First-principles data

r²SCAN predicts that orthorhombic Mg2ZnAs2 (No. 72) (+3% strain along [001], no Poisson relaxation) has a mean nearest-neighbour distance of 2.598 Å, a shortest center-to-vertex distance in the As coordination polyhedron of 2.547 Å and a longest As–X distance (X = first-shell neighbor) of 2.943 Å.
r2SCAN+D3(BJ) predicts that triclinic C9H9ClN2O2 (No. 2) (+2.4% (001) biaxial strain, out-of-plane dimension fixed) has a mean nearest-neighbour distance of 1.197 Å, a shortest center-to-vertex distance in the Cl coordination polyhedron of 1.748 Å and a longest Cl–X distance (X = first-shell neighbor) of 1.748 Å.
r²SCAN predicts that rhombohedral Au4AgCuAl2 (No. 166) (shear strain of +6.75% between the [11-20] and [1-100] directions) has a mean nearest-neighbour distance of 2.637 Å, a shortest center-to-vertex distance in the Cu coordination polyhedron of 2.618 Å and a longest Cu–X distance (X = first-shell neighbor) of 2.775 Å.
GGA-PBEsol predicts that hexagonal YCo5 (No. 191) (shear strain of +2.25% between the [11-20] and [1-100] directions) has a mean nearest-neighbour distance of 2.451 Å, a shortest center-to-vertex distance in the Co coordination polyhedron of 2.375 Å and a longest Co–X distance (X = first-shell neighbor) of 2.438 Å.